DFT results

According to r²SCAN, Zn3AgF8 (Cm) has an effective density of states at the valence band edge at 300 K of 2.7e+20 cm⁻³, a separation of the two highest valence bands in the VBM spin channel of 0.11 eV and an energy spacing ΔE between the α- and β-spin valence-band tops of 0.02 eV.
At the r2SCAN+rVV10 level, PuFr5O6 (C2/m) shows an effective density of states at the valence band edge at 300 K of 1.3e+20 cm⁻³, a separation of the two highest valence bands in the VBM spin channel of 0.00 eV and an energy spacing ΔE between the α- and β-spin valence-band tops of 0.04 eV.
According to r²SCAN, Np3Na3GeS8 (R-3m) has an effective density of states at the valence band edge at 300 K of 1.1e+20 cm⁻³, a separation of the two highest valence bands in the VBM spin channel of 0.23 eV and an energy spacing ΔE between the α- and β-spin valence-band tops of 0.40 eV.
At the r2SCAN+U level, V3O4F2 (P1) shows an effective density of states at the valence band edge at 300 K of 2.1e+20 cm⁻³, a separation of the two highest valence bands in the VBM spin channel of 0.08 eV and an energy spacing ΔE between the α- and β-spin valence-band tops of 2.19 eV.
At the r2SCAN+U+rVV10 level, NiBiRbBr6 (P312) shows an effective density of states at the valence band edge at 300 K of 1.1e+21 cm⁻³, a separation of the two highest valence bands in the VBM spin channel of 0.19 eV and an energy spacing ΔE between the α- and β-spin valence-band tops of 0.04 eV.
At the r²SCAN level, CaAgCu2F8 (I-4) shows an effective density of states at the valence band edge at 300 K of 4e+21 cm⁻³, a separation of the two highest valence bands in the VBM spin channel of 0.00 eV and an energy spacing ΔE between the α- and β-spin valence-band tops of 0.10 eV.
According to r2SCAN+rVV10, UCaRb2S4 (P2/m) has an effective density of states at the valence band edge at 300 K of 1.2e+20 cm⁻³, a separation of the two highest valence bands in the VBM spin channel of 0.39 eV and an energy spacing ΔE between the α- and β-spin valence-band tops of 1.60 eV.
At the r²SCAN level, PuCl3 (P63/m) shows an effective density of states at the valence band edge at 300 K of 1.1e+21 cm⁻³, a separation of the two highest valence bands in the VBM spin channel of 0.03 eV and an energy spacing ΔE between the α- and β-spin valence-band tops of 1.82 eV.
At the r2SCAN+U level, Mo5Li12O17 (P-1) shows an effective density of states at the valence band edge at 300 K of 3.6e+20 cm⁻³, a separation of the two highest valence bands in the VBM spin channel of 0.02 eV and an energy spacing ΔE between the α- and β-spin valence-band tops of 0.02 eV.
According to r2SCAN+U, Mn2LiF6 (C2) has an effective density of states at the valence band edge at 300 K of 6.4e+20 cm⁻³, a separation of the two highest valence bands in the VBM spin channel of 0.29 eV and an energy spacing ΔE between the α- and β-spin valence-band tops of 2.80 eV.
At the r²SCAN level, Cs2RbGdF6 (P21/c) shows an effective density of states at the valence band edge at 300 K of 2.5e+21 cm⁻³, a separation of the two highest valence bands in the VBM spin channel of 0.00 eV and an energy spacing ΔE between the α- and β-spin valence-band tops of 0.85 eV.
According to r2SCAN+U, pyrochlore Mn2Tl2O7 has an effective density of states at the valence band edge at 300 K of 2.4e+20 cm⁻³, a separation of the two highest valence bands in the VBM spin channel of 0.00 eV and an energy spacing ΔE between the α- and β-spin valence-band tops of 0.18 eV.